Computed values

With PBEsol, we obtain for SnGe5Se5Te (P2/m) a R(589 nm) of 75.93 %, a n(589 nm) of 3.679, an extinction coefficient at 589 nm of 6.265, a n(193 nm) of 1.425 and an extinction coefficient at 193 nm of 1.666.
With r²SCAN, we obtain for antiperovskite Ti3InN a R(589 nm) of 49.94 %, a n(589 nm) of 4.279, an extinction coefficient at 589 nm of 2.515, a n(193 nm) of 1.373 and an extinction coefficient at 193 nm of 2.615.
Calculations on Cu3BiTe4 (P-43m) with SOGGA yield a R(589 nm) of 39.35 %, a n(589 nm) of 2.948, an extinction coefficient at 589 nm of 1.964, a n(193 nm) of 1.437 and an extinction coefficient at 193 nm of 1.842.
With MS2, we obtain for 2H graphite (C) (+1.5% [1-100] uniaxial strain, lateral dimensions fixed) a R(589 nm) of 27.38 %, a n(589 nm) of 2.505, an extinction coefficient at 589 nm of 1.230, a n(193 nm) of 0.808 and an extinction coefficient at 193 nm of 0.557. When unstrained C (graphite, P63/mmc) is measured, the refractive index is 2.5 (at 589 nm).
Calculations on HgMgSe2 (Pmmn) with rev-vdW-DF2 yield a R(589 nm) of 39.26 %, a n(193 nm) of 1.878 and an extinction coefficient at 193 nm of 1.593.
Calculations on Fe5Al3 (Cmmm) (+1.5% [001] uniaxial strain, lateral dimensions fixed) with PBEsol yield a R(589 nm) of 57.92 %, a n(589 nm) of 3.260, an extinction coefficient at 589 nm of 3.583, a n(193 nm) of 1.844 and an extinction coefficient at 193 nm of 1.971.
With r²SCAN, we obtain for CsCl-type PdIn (+3.6% biaxial (110) strain at constant perpendicular cell length) a R(589 nm) of 51.91 %, a n(589 nm) of 1.960, an extinction coefficient at 589 nm of 2.746, a n(193 nm) of 1.312 and an extinction coefficient at 193 nm of 2.124.
Calculations on Zr2TiPd2Ni2As4 (Pm) (+1.5% biaxial strain in the (001) plane) with PBEsol yield a R(589 nm) of 51.40 %, a n(589 nm) of 3.507, an extinction coefficient at 589 nm of 2.924, a n(193 nm) of 1.831 and an extinction coefficient at 193 nm of 2.154.
With r²SCAN, we obtain for Y4LuP5 (I4/m) (+3% biaxial strain in the (001) plane) a R(589 nm) of 36.86 %, a n(589 nm) of 3.432, an extinction coefficient at 589 nm of 1.450, a n(193 nm) of 1.838 and an extinction coefficient at 193 nm of 2.150.
Calculations on Ti3WCN2 (Imm2) with PBEsol yield a R(589 nm) of 53.38 %, a n(589 nm) of 3.103, an extinction coefficient at 589 nm of 3.129, a n(193 nm) of 1.842 and an extinction coefficient at 193 nm of 2.050.
Calculations on MgSiO3 post-perovskite (Cmcm) with LAK yield a R(589 nm) of 7.228 %, a n(589 nm) of 1.735, an extinction coefficient at 589 nm of 0.000, a n(193 nm) of 1.937 and an extinction coefficient at 193 nm of 0.043. Experimentally, MgSiO3 (enstatite) has a refractive index of 1.65 (approximate average index).
With r²SCAN, we obtain for NiRu7 (P-6m2) ((10-10) biaxial strain, ε = -1.5%) a R(589 nm) of 69.55 %, a n(589 nm) of 4.912, an extinction coefficient at 589 nm of 5.438, a n(193 nm) of 0.789 and an extinction coefficient at 193 nm of 2.706.
With r²SCAN, we obtain for body-centered cubic Nb (+1.6% biaxial (110) strain at constant perpendicular cell length) a R(589 nm) of 52.07 %, an extinction coefficient at 589 nm of 3.007, a n(193 nm) of 0.722 and an extinction coefficient at 193 nm of 2.763. In the lab, unstrained Nb (Im-3m) shows a refractive index of 2.27 (at 633 nm).
With evGW0@PBEsol, we obtain for CSe (Pnma) (at 0.5 GPa) (remark: doubtful: the result may owe much to the strain of another method's geometry) a R(589 nm) of 11.14 %, a n(589 nm) of 2.002, a n(193 nm) of 2.511 and an extinction coefficient at 193 nm of 1.189.
With PBEsol, we obtain for CuHfN2 (I41/amd) a R(589 nm) of 16.20 %, a n(589 nm) of 1.522, an extinction coefficient at 589 nm of 0.951, a n(193 nm) of 2.067 and an extinction coefficient at 193 nm of 1.471.
With PBEsol, we obtain for Co9ZnGa2 (P4/mmm) (remark: doubtful) a R(589 nm) of 63.80 %, an extinction coefficient at 589 nm of 3.884, a n(193 nm) of 1.450 and an extinction coefficient at 193 nm of 1.913.
With G0W0+BSE, we obtain for GaBr2 (C2/m) (under 1.5 GPa pressure) a R(589 nm) of 13.48 % and a n(589 nm) of 2.160.
With PBEsol, we obtain for CdTe (Pm-3m) a R(589 nm) of 63.31 %, a n(589 nm) of 1.806, an extinction coefficient at 589 nm of 3.438, a n(193 nm) of 0.871 and an extinction coefficient at 193 nm of 2.278. Measurements on CdTe (F-43m) find a refractive index of 2.74 (at 1550 nm).
With PBEsol, we obtain for β-AgGaO2 (shear strain of +3.6% between the [001] and [010] directions) a R(589 nm) of 15.67 %, a n(589 nm) of 2.226, an extinction coefficient at 589 nm of 0.390, a n(193 nm) of 1.911 and an extinction coefficient at 193 nm of 0.733.
Calculations on AlAg (Pmma) with r²SCAN yield a R(589 nm) of 68.77 %, a n(589 nm) of 3.591, an extinction coefficient at 589 nm of 4.992, a n(193 nm) of 0.837 and an extinction coefficient at 193 nm of 1.497.
With PBEsol, we obtain for MgVGaO4 (Imma) a R(589 nm) of 11.97 %, a n(589 nm) of 2.044, an extinction coefficient at 589 nm of 0.148, a n(193 nm) of 2.206 and an extinction coefficient at 193 nm of 1.073.
With r²SCAN, we obtain for Sc2MnAgC (P4/mmm) (+2.25% shear strain between [001] and [110]) a R(589 nm) of 38.77 %, a n(589 nm) of 2.577, an extinction coefficient at 589 nm of 2.010, a n(193 nm) of 1.538 and an extinction coefficient at 193 nm of 1.880.
With PBEsol, we obtain for NbAg3 (P4/nmm) (-0.5% uniaxial strain along [001]) a R(589 nm) of 66.78 %, a n(589 nm) of 2.163, an extinction coefficient at 589 nm of 4.005, a n(193 nm) of 0.966 and an extinction coefficient at 193 nm of 1.777.
With r²SCAN, we obtain for Cr7Sn (Pm-3) (keeping the Cr7Ge lattice) a R(589 nm) of 67.92 %, a n(589 nm) of 3.619, an extinction coefficient at 589 nm of 4.878, a n(193 nm) of 1.258 and an extinction coefficient at 193 nm of 2.545.
With LDA, we obtain for Hf3SnSe8 (R-3m) a R(589 nm) of 35.26 %, a n(589 nm) of 2.945, an extinction coefficient at 589 nm of 1.623, a n(193 nm) of 1.825 and an extinction coefficient at 193 nm of 2.226.
With r²SCAN, we obtain for Sc2MnTeO8 (Cmmm) (spin-unpolarized) (remark: doubtful: two programs disagree under PBEsol) a R(589 nm) of 30.07 %, a n(589 nm) of 3.072, an extinction coefficient at 589 nm of 0.995 and a n(193 nm) of 2.362.
With PBEsol, we obtain for Ag8Al (C2/m) (remark: doubtful) a R(589 nm) of 90.80 %, a n(589 nm) of 0.379, an extinction coefficient at 589 nm of 3.820 and a n(193 nm) of 0.917.
Calculations on Nb3MoRu2 (P4/mmm) (+1.5% uniaxial strain parallel to [001]) with PBEsol yield a R(589 nm) of 66.33 %, a n(589 nm) of 4.143, an extinction coefficient at 589 nm of 4.771, a n(193 nm) of 0.914 and an extinction coefficient at 193 nm of 3.069.
With r²SCAN, we obtain for V5TaSiC3 (P3m1) a R(589 nm) of 54.27 %, a n(589 nm) of 3.126, an extinction coefficient at 589 nm of 3.213, a n(193 nm) of 1.701 and an extinction coefficient at 193 nm of 2.500.
Calculations on Mo5V3 (Cmmm) with PBEsol yield a R(589 nm) of 58.18 % and a n(193 nm) of 0.744.
Calculations on B2 NiTi (Pm-3m) (under 16 GPa pressure) with PBEsol yield a R(589 nm) of 28.42 %, an extinction coefficient at 589 nm of 1.451, a n(193 nm) of 0.753 and an extinction coefficient at 193 nm of 2.226.
Calculations on Hg2Be2S3Te (P4mm) with r²SCAN yield a R(589 nm) of 35.22 %, a n(589 nm) of 1.756, an extinction coefficient at 589 nm of 1.802, a n(193 nm) of 1.994 and an extinction coefficient at 193 nm of 2.155.